harmonic transition-state theory on rev-vdW-DF2 gives the surface reaction (CH3)2NNH2_ads → CH3N(CH2)NH2_ads + H_ads on Ru(0001) with 2.9 × 10¹⁴ cm⁻² of preadsorbed CH2CHCH2 (1.02 nm² cell) (remark: this method missed its lab check on clean surfaces' barriers; any barrier to entering the layer is left out; may be too fast, as any rise to the separated fragments isn't counted) a log10 of the reactive sticking coefficient at 300 °C, neglecting site blocking by the layer of -0.7.